First-principles data

Na₃BiO₄ (P2/c), Hg dopant on a Na site (Hg_Na) (site 3 of 3), substitution level 1/12 | DFT (r2SCAN) | lattice constant a: 5.874 Å | lattice constant b: 6.692 Å | lattice constant c: 5.742 Å | mean distance from the doped site to its 6 nearest neighbours: 2.435 Å | change in volume per atom: 2.661 %